DFT results

formula	system	method	remark	result
O at the asymmetric 31° grain boundary (-5 -3 4)/(-3 2 1) in θ-CuAl2	lowest arrangement found, 5.44 solute atoms per nm²	PBEsol + Landauer transport	the same calculation in r2SCAN missed its lab check on pure metals' clean boundaries; the solute changed the boundary's structure	specific resistance added to the clean boundary's 0.434 fΩ m²; specific resistance 1.37 fΩ m²; mean electron reflection probability (incident from the (-5 -3 4) grain) 57.9 %; mean electron reflection probability (incident from the (-3 2 1) grain) 56.5 %; Landauer conductance per area 0.4189 ×10¹⁵ S/m²
bcc Mo Σ7(321)[-111] symmetric tilt GB with H solute	at interstitial sites, 1.08 atoms nm⁻² of solute	LAK + Landauer transport	the same calculation in r2SCAN missed its lab check on pure metals' clean boundaries; may not be converged	specific resistance added to the clean boundary's 0.004 fΩ m²; specific resistance 0.806 fΩ m²; mean electron reflection probability 48.0 %; Landauer conductance per area 0.5959 ×10¹⁵ S/m²
Zn at the (10-12)[1-210] symmetric tilt grain boundary in hcp Ru	substituting for Ru, 1.46 solute atoms per nm²	LAK + Landauer transport	the same calculation in r2SCAN missed its lab check on pure metals' clean boundaries; may not be converged	specific resistance added to the clean boundary's 0.011 fΩ m²; specific resistance 0.561 fΩ m²; mean electron reflection probability 49.5 %; Landauer conductance per area 0.8828 ×10¹⁵ S/m²
P at the Σ3(111)[1-10] coherent twin boundary in fcc Cu	taking the place of copper atoms, 6.02 solute atoms per square nanometre	r2SCAN + Landauer transport	this method missed its lab check on pure metals' clean boundaries; the solute hardly binds there; the solute's site lies off the boundary plane; may not be converged	specific resistance added to the clean boundary's 0.293 fΩ m²; specific resistance 0.319 fΩ m²; mean electron reflection probability 26.2 %; Landauer conductance per area 0.8233 ×10¹⁵ S/m²
Al in fcc Ir (at the Σ3 (112)[1-10] STGB)	taking the place of iridium atoms, 2.76 solute atoms per square nanometre	PBEsol + Landauer transport	the same calculation in r2SCAN missed its lab check on pure metals' clean boundaries; may not be converged	specific resistance added to the clean boundary's 0.144 fΩ m²; specific resistance 0.707 fΩ m²; mean electron reflection probability 58.7 %; Landauer conductance per area 0.8307 ×10¹⁵ S/m²
silver at the Σ5 [001](210) symmetrical tilt grain boundary in fcc rhodium	taking the place of rhodium atoms, 3.1 solute atoms per square nanometre	PBEsol + Landauer transport	the same calculation in r2SCAN missed its lab check on pure metals' clean boundaries; may not be converged	specific resistance added to the clean boundary's 0.095 fΩ m²; specific resistance 0.412 fΩ m²; mean electron reflection probability 49.1 %; Landauer conductance per area 1.191 ×10¹⁵ S/m²
interstitial F at the Σ3 (111)[1-10] symmetric tilt grain boundary in CsCl-type NiAl	1.76 solute atoms per nm²	r2SCAN + Landauer transport	this method missed its lab check on pure metals' clean boundaries; may not be converged	specific resistance added to the clean boundary's 0.183 fΩ m²; specific resistance 0.882 fΩ m²; mean electron reflection probability 48.8 %; Landauer conductance per area 0.5532 ×10¹⁵ S/m²
Cl at the asymmetric 104° grain boundary (2 -3 5)/(-1 0 -1) in MnP-type NiSi	lowest-energy configuration found, 3.16 solute atoms/nm²	PBEsol + Landauer transport	the same calculation in r2SCAN missed its lab check on pure metals' clean boundaries; the solute changed the boundary's structure; a lower structure may exist; may not be converged	specific resistance added to the clean boundary's 0.38 fΩ m²; specific resistance 2.23 fΩ m²; mean electron reflection probability (incident from the (2 -3 5) grain) 55.8 %; mean electron reflection probability (incident from the (-1 0 -1) grain) 59.2 %; Landauer conductance per area 0.2579 ×10¹⁵ S/m²
Σ5 (210)[001] symmetric tilt grain boundary of Cu3Au-type Al3Sc with substitutional Cl on Al sites	number of solute atoms per unit GB area = 0.89 nm⁻²	PBEsol + Landauer transport	the same calculation in r2SCAN missed its lab check on pure metals' clean boundaries	specific resistance added to the clean boundary's 0.19 fΩ m²; specific resistance 1.67 fΩ m²; mean electron reflection probability 49.1 %; Landauer conductance per area 0.2945 ×10¹⁵ S/m²
(011) twin boundary in C54 TiSi2 decorated with C interstitials	3.53 solute atoms per nm², with a the shortest axis and c the longest	LAK + Landauer transport	the same calculation in r2SCAN missed its lab check on pure metals' clean boundaries	specific resistance added to the clean boundary's 1.21 fΩ m²; specific resistance 2.02 fΩ m²; mean electron reflection probability 55.5 %; Landauer conductance per area 0.2744 ×10¹⁵ S/m²
W bicrystal (bcc) with C interstitial at its asymmetric Σ27 (1 -4 1)/(-11 -4 5) boundary, 35.4°	stability rank 11 (of 77 sites, from the most stable down) by ML interatomic potential, 0.78 solute atoms per nm² of area	PBEsol + Landauer transport	the same calculation in r2SCAN missed its lab check on pure metals' clean boundaries	specific resistance added to the clean boundary's 0.082 fΩ m²; specific resistance 1.45 fΩ m²; mean electron reflection probability (incident from the (1 -4 1) grain) 58.0 %; mean electron reflection probability (incident from the (-11 -4 5) grain) 57.2 %; Landauer conductance per area 0.3981 ×10¹⁵ S/m²
Σ3 (112)[1-10] symmetric tilt grain boundary of CsCl-structured RuAl with substitutional Cl on Ru sites	number of solute atoms per unit GB area = 1.15 nm⁻²	PBEsol + Landauer transport	the same calculation in r2SCAN missed its lab check on pure metals' clean boundaries; may not be converged	specific resistance added to the clean boundary's 0.316 fΩ m²; specific resistance 0.938 fΩ m²; mean electron reflection probability 56.2 %; Landauer conductance per area 0.5986 ×10¹⁵ S/m²